Crystal & Case & Functional & Remark & Result \\
\hline
AlF adsorbed on the Al/Co termination of CoAl(110) & - & r2SCAN+rVV10//rev-vdW-DF2 & the same calculation in rev-vdW-DF2 missed its lab check; the slab's lower magnetic state isn't used & binding energy to the surface (negative if bound) -3.38 eV; formation energy with Al(s), HF(g) and H$_2$(g) as reference states -2.93 eV \\
MoO$_2$Cl$_2$/c-TaN(100), clean surface, distorted & 0.65 intact molecules per nm² & vdW-DF2 & the same calculation in r2SCAN+rVV10 missed its lab check; the clean slab has a lower form in this method; the thin slab distorts; the surface is metastable, as it has a lower form & ΔE$_{ads}$ (negative means binding) -5.25 eV \\
H$_2$O on the clean bixbyite In$_2$O$_3$(111) surface & 0.56 intact molecules per nm² & r2SCAN+rVV10 & - & ΔE$_{ads}$ (negative means binding) -1.00 eV \\
CO$_2$* on Si-terminated tetragonal MoSi$_2$(112) with O* preadsorbed at 7.3 nm⁻² & cell cross-section 1.24 nm^2 & RPBE//rev-vdW-DF2 & the same calculation in rev-vdW-DF2 missed its lab check on clean surfaces; the surface itself rearranges; the layer rearranges into a lower form than its reference; the layer has a lower arrangement that the search missed; may include a further rebuilding of the surface & binding energy to the surface (negative if bound) -0.96 eV; ΔΔE_ads vs. clean surface (positive = weaker binding) -0.85 eV \\
adsorbed MoO$_2$Cl$_2$ on clean InP(110) & 0.68 intact molecules per nm² & r2SCAN+rVV10 & this method missed its lab check & ΔE$_{ads}$ (negative means binding) -1.60 eV \\
SiMe3Cl adsorbed on hydroxylated wurtzite ZnO(10-10), with 3.0 terminal OH, 3.0 bridging OH and 3.0 H2O per nm² & coverage 0.75 per nm², intact & r2SCAN+rVV10 & not checked against measurements; at best metastable, as a reacted form is lower in r2SCAN+rVV10 & ΔE$_{ads}$ (negative means binding) -0.55 eV \\
CH$_3$NHCH$_2$CH$_2$N(CH$_3$)CH$_3$ adsorbed on the Ni/Si termination of NiSi(111) & - & r2SCAN+rVV10//rev-vdW-DF2 & the same calculation in rev-vdW-DF2 missed its lab check & binding energy to the surface (negative if bound) -2.14 eV; formation energy relative to CH$_4$(g), NH$_3$(g) and H$_2$(g) 3.47 eV \\
HNMe2 adsorbed on Si(100)-(2×1), with one Cl on each dimer atom & coverage 0.85 per nm², intact & CCSD(T)-corrected RPA+rSE//r2SCAN+rVV10 & not checked against measurements & ΔE$_{ads}$ (negative means binding) -0.28 eV \\